Calculated properties

At the r2SCAN+rVV10 level, monoclinic (P21/c) ZrO2 with Tm on 12.5% of the cation sites and compensating vacancies on 3.12% of the O sites (stress-free, one quasi-random Zr28Tm4O62 cell) (remark: not checked against measurements) shows a mean optical permittivity of 4.68. At the r2SCAN+rVV10 level, Pca21-phase Hf0.5Zr0.5O2 doped with 6.25% Gd and 6.25% Sc (cation-site basis) and containing 3.12% compensating O vacancies (O-site basis) (relaxed lattice parameters and positions (zero stress), one Hf14Zr14Gd2Sc2O62 SQS, no configurational averaging) (remark: not checked against measurements; the polar phase is strongly distorted) shows a mean optical permittivity of 4.79. At the r2SCAN level, monoclinic (P21/c) HfO2 with Al on 3.12% of the cation sites and F on 1.56% of the anion sites (stress-free, one quasi-random Hf31AlO63F cell) (remark: not checked against measurements) shows a mean optical permittivity of 4.48. At the LDA level, polar orthorhombic (Pca21) ZrO2 with Gd on 12.5% of the cation sites, Ti on 6.25% of the cation sites and compensating vacancies on 3.12% of the O sites (stress-free, one quasi-random Zr26Gd4Ti2O62 cell) (remark: not checked against measurements; the polar phase is strongly distorted) shows a mean optical permittivity of 5.43. At the PBEsol level, Be-doped polar orthorhombic Hf0.5Zr0.5O2 (Pca2₁) with Be on 6.25% of cation sites and charge-compensating vacancies on 3.12% of O sites (relaxed lattice parameters and positions (zero stress), one Hf15Zr15Be2O62 SQS, no configurational averaging) (remark: not checked against measurements) shows a mean optical permittivity of 5.12. At the r2SCAN level, Ti-doped tetragonal ZrO2 (P42/nmc) with 12.5% of the cation sites substituted (in-plane lattice fixed to the polar phase's (001) plane at 0% biaxial strain, most stable orientation of this phase, one Zr28Ti4O64 special quasirandom structure) (remark: not checked against measurements; the tetragonal cell is distorted, and is tetragonal only on average) shows a mean optical permittivity of 5.14. According to PBEsol, tetragonal (P42/nmc) ZrO2 with Ta on 12.5% of the cation sites and compensating vacancies on 3.12% of the cation sites (stress-free, one quasi-random Zr27Ta4O64 cell) (remark: not checked against measurements; the tetragonal cell is distorted, and is tetragonal only on average; the atoms moved further after the cell was relaxed, which leaves some stress) has a mean optical permittivity of 5.60. At the LDA level, monoclinic (P21/c) ZrO2 with La on 12.5% of the cation sites and F on 6.25% of the anion sites (stress-free, one quasi-random Zr28La4O60F4 cell) (remark: not checked against measurements) shows a mean optical permittivity of 5.06. According to HSE06, Al-doped ferroelectric orthorhombic HfO2 (Pca2_1, 12.5% of cation sites) with charge-compensating vacancies on 3.12% of the O sites and the dopants successively filling adjacent cation planes perpendicular to the a axis (no external stress, supercell composition Hf28Al4O62) (remark: not checked against measurements; the polar phase is strongly distorted) has a mean optical permittivity of 4.18. At the r2SCAN+rVV10 level, monoclinic (P21/c) Hf0.5Zr0.5O2 with In on 6.25% of the cation sites and Ta on 6.25% of the cation sites (stress-free, one quasi-random Hf14Zr14In2Ta2O64 cell) (remark: not checked against measurements) shows a mean optical permittivity of 4.77. According to PBEsol, m-phase HfO2 (P21/c) with a carbon content of 12.5% of all cations (relaxed lattice parameters and positions (zero stress), one Hf28C4O64 SQS, no configurational averaging) (remark: not checked against measurements) has a mean optical permittivity of 4.60. According to r2SCAN, polar orthorhombic (Pca21) ZrO2 with Al on 12.5% of the cation sites and Ta on 12.5% of the cation sites (relaxed lattice parameters and positions (zero stress), one Zr24Al4Ta4O64 SQS, no configurational averaging) (remark: not checked against measurements) has a mean optical permittivity of 4.86.